DFT results

* [Pd(C2H3O2)(OH)(H2O)2] (solvent: water), square planar, singlet, ligand bound by 1 carboxyl O; ligand, in any protonation state: acetate: ωB97M-V/SMD//B3LYP-D4 with no outer waters intrinsic atomic orbital charge on Pd 0.98 e, intrinsic atomic orbital charge on the acetate ligand -0.60 e, mean intrinsic atomic orbital charge per water ligand 0.11 e, intrinsic atomic orbital charge on the hydroxide ligand -0.60 e, intrinsic atomic orbital charge on the most positive H 0.445 e
* [Pd(CH2N5)(OH)(H2O)2] (solvent: water), square planar, singlet, ligand bound by 1 ring N; ligand, in any protonation state: 5-aminotetrazolate: ωB97M-V/SMD//B3LYP-D4 with no outer waters intrinsic atomic orbital charge on Pd 0.94 e, intrinsic atomic orbital charge on the 5-aminotetrazolate ligand -0.66 e, intrinsic atomic orbital charge on the hydroxide ligand -0.56 e, mean intrinsic atomic orbital charge per water ligand 0.14 e, intrinsic atomic orbital charge on the most positive H 0.444 e
* [Pd(C2HO4)(H2O)3]⁺(aq), square planar, singlet, ligand bound by 1 carboxyl O, protonated at carboxyl O; ligand, in any protonation state: oxalate: ωB97M-V/SMD//B3LYP-D4 with no outer waters intrinsic atomic orbital charge on Pd 1.06 e, intrinsic atomic orbital charge on the oxalate ligand -0.62 e, mean intrinsic atomic orbital charge per water ligand 0.18 e, intrinsic atomic orbital charge on the most positive H 0.453 e